{"formula": "monoclinic cobalt phosphosulfide (CoPS)", "sg": "No. 14", "xc": "GGA-PBEsol", "calculated minimum direct energy gap [eV]": 0.743}
{"formula": "tetragonal calcium titanate", "sg": "No. 140", "case": "[001] axis strained uniaxially by -1.5%", "xc": "vdW-DF3-opt1", "calculated minimum direct energy gap [eV]": 2.322, "experiment": "unstrained CaTiO3 (orthorhombic perovskite, Pnma): smallest direct gap 3.5 eV (Gamma-Gamma, approximate)"}
{"formula": "hexagonal sodium aluminate (NaAlO2)", "sg": "No. 194", "case": "constrained to the AgAlO2 lattice", "xc": "MS-PBEl", "calculated minimum direct energy gap [eV]": 2.190}
{"formula": "rhombohedral Sb2Se2Te", "sg": "No. 166", "case": "[11-20] axis strained uniaxially by -2%", "xc": "DD-RSH-CAM+SOC", "calculated minimum direct energy gap [eV]": 0.505}
{"formula": "Cs2NaBi", "sg": "P63/mmc", "xc": "BEEF-vdW", "remark": "doubtful: the gap is so narrow that the bands may be crossed or inverted", "calculated minimum direct energy gap [eV]": 0.032}
{"formula": "GeSi5", "sg": "Fmm2", "xc": "HSE", "calculated minimum direct energy gap [eV]": 0.928}
{"formula": "C4H5NO3", "sg": "P212121", "xc": "r2SCANh", "calculated minimum direct energy gap [eV]": 5.551}
{"formula": "tetragonal Mg4Ca3BaP4H4", "sg": "No. 107", "xc": "r2SCAN50", "calculated minimum direct energy gap [eV]": 3.962}
{"formula": "rhombohedral cesium hexafluorobromate (CsBrF6)", "sg": "No. 166", "case": "[0001] axis strained uniaxially by -3%", "xc": "HSE", "calculated minimum direct energy gap [eV]": 5.378, "E_strain [meV/atom]": 1.681, "applied uniaxial stress (σ > 0 for tension) [GPa]": -0.391}
{"formula": "tetragonal Cu2SrO2", "sg": "No. 141", "case": "[110] axis strained uniaxially by +1.5%", "xc": "HSE", "calculated minimum direct energy gap [eV]": 3.228, "harmonic average of the effective mass of holes over crystal directions [m_e]": 0.848, "E_strain [meV/atom]": 0.478, "applied uniaxial stress (σ > 0 for tension) [GPa]": 0.819, "experiment": "Cu2SrO2 (I41/amd): band gap 3.2 eV (p-type)"}
{"formula": "hexagonal MoW3Se8", "sg": "No. 187", "xc": "GFN1-xTB (tight binding)", "calculated minimum direct energy gap [eV]": 1.301}
{"formula": "triclinic C16H8F6O6S2", "sg": "No. 2", "case": "at 1.5 GPa", "xc": "RS-DDH", "calculated minimum direct energy gap [eV]": 4.060}
{"formula": "orthorhombic ZnCaO2", "sg": "No. 59", "xc": "MS0", "calculated minimum direct energy gap [eV]": 3.286}
{"formula": "Sn3Pb3S2Te4", "sg": "Pm", "case": "+1% uniaxial strain along [100]", "xc": "LAK", "calculated minimum direct energy gap [eV]": 0.402}
{"formula": "monoclinic bismuth tungstate (Bi2WO6)", "sg": "No. 12", "case": "[010] axis strained uniaxially by -1.5%", "xc": "HSE", "calculated minimum direct energy gap [eV]": 3.312}
{"formula": "monoclinic BiAg2SbO4", "sg": "No. 5", "xc": "RS-DDH", "calculated minimum direct energy gap [eV]": 2.321}
{"formula": "rhombohedral AlIn5YN7", "sg": "No. 160", "case": "-1% (0001) biaxial strain", "xc": "evGW0@r2SCAN", "calculated minimum direct energy gap [eV]": 1.408}
{"formula": "triclinic C10H10Br2N2", "sg": "No. 2", "xc": "HISS", "calculated minimum direct energy gap [eV]": 2.531, "harmonic average of the effective mass of holes over crystal directions [m_e]": 4.130}
{"formula": "monoclinic Ga4B2N4AsP", "sg": "No. 8", "xc": "optB88-vdW", "calculated minimum direct energy gap [eV]": 1.022}
{"formula": "monoclinic PtSn2HfSe8", "sg": "No. 10", "xc": "PBE0", "calculated minimum direct energy gap [eV]": 1.706}
{"formula": "trigonal Zn2PbSrO2S2", "sg": "No. 156", "case": "[11-20] axis strained uniaxially by -1.2%", "xc": "HSE", "calculated minimum direct energy gap [eV]": 3.391, "median optical transition energy [eV]": 7.040}
{"formula": "tetragonal Au2Ca2STeF2", "sg": "No. 99", "xc": "HSE", "calculated minimum direct energy gap [eV]": 1.088}
{"formula": "monoclinic SnSr2H8", "sg": "No. 12", "case": "(001) plane strained biaxially by +2%, remaining dimensions unchanged", "xc": "HSE", "calculated minimum direct energy gap [eV]": 3.458, "E_strain [meV/atom]": 2.122, "direction-averaged in-plane stress σip (positive for tension) [GPa]": 1.287}
{"formula": "trigonal Bi2S2ICl", "sg": "No. 156", "case": "constrained to the Bi2Se2ICl lattice", "xc": "DD-RSH-CAM", "calculated minimum direct energy gap [eV]": 2.143}
{"formula": "monoclinic PtSn2S6", "sg": "No. 12", "case": "-1.5% (001) biaxial strain", "xc": "GLLB-SC", "calculated minimum direct energy gap [eV]": 2.497}
{"formula": "FeC6Ge2N6", "sg": "P-3", "case": "at 2 GPa", "xc": "HSE", "remark": "doubtful: the cells may differ in a second way, such as a distortion that only some of them made, so their differences needn't come from the stated change", "calculated minimum direct energy gap [eV]": 5.182}
{"formula": "monoclinic C2H12N12O4", "sg": "No. 15", "case": "at 1 GPa", "xc": "DD-r2SCANH", "calculated minimum direct energy gap [eV]": 4.922}
{"formula": "monoclinic Sn4PbTe5", "sg": "No. 12", "xc": "mBJ", "calculated minimum direct energy gap [eV]": 0.425}
{"formula": "monoclinic C8H2Cl4O4", "sg": "No. 12", "case": "at 1.5 GPa", "xc": "r2SCAN+D3(BJ)", "calculated minimum direct energy gap [eV]": 3.678}
{"formula": "orthorhombic calcium zirconate (CaZrO3)", "sg": "No. 38", "xc": "AM05", "calculated minimum direct energy gap [eV]": 4.025}
{"formula": "rhombohedral AlGaAs2", "sg": "No. 160", "xc": "HSE", "calculated minimum direct energy gap [eV]": 1.901}
{"formula": "monoclinic C3H4I2O2", "sg": "No. 14", "case": "at 1 GPa", "xc": "r2SCAN+D3(BJ)-ATM", "calculated minimum direct energy gap [eV]": 2.899}